According to PET-OMat-S (machine-learned potential), a neutral sulfur vacancy defect in MnRb$_2$S$_2$ (space group Ibam, No. 72) (30-atom supercell, referenced to the pure elements) (remark: not the ground state) has a formation energy of 3.93 eV.
At the PET-MAD-S 1.6 (machine-learned potential) level, tin-site aluminum in SnGe$_2$SiO$_8$ (space group C2/m, No. 12) (substituted fraction x = 1/4) shows a substitutional energy of -2.79 eV.